Calculated properties

Task: estimate the DFT (PBEsol) result for the (100) surface of TaFe2Pt (I-4m2) (3.7 Å film).
Answer: average nearest-neighbor distance ⟨dNN⟩ 2.466 Å, film thickness t from the outermost nuclear positions 1.884 Å and min. internuclear distance 2.424 Å

Q: What does DFT (PBEsol) give for a (100) film of Ti3GaAl2 (about 8 Å thick ({112} on the underlying tetragonal axes), with In for the outermost Al)?
A: The average nearest-neighbor distance ⟨dNN⟩ is 2.747 Å, the thickness t measured between outermost atomic centres is 7.731 Å and the shortest interatomic distance between a substituted site and the remainder of the film is 2.826 Å.

Task: estimate the HSE06 hybrid DFT result for BaSiSe3 (001) (C2/m, #12) (10.7 Å slab).
Answer: average nearest-neighbor distance ⟨dNN⟩ 2.451 Å, film thickness t from the outermost nuclear positions 8.174 Å and min. internuclear distance 2.204 Å

Q: What does r2SCAN meta-GGA give for the (0001) surface of Pt7Ag2 (P-31m) (20.7 Å film)?
A: The average nearest-neighbor distance ⟨dNN⟩ is 2.757 Å, the film thickness t from the outermost nuclear positions is 18.59 Å and the min. internuclear distance is 2.715 Å.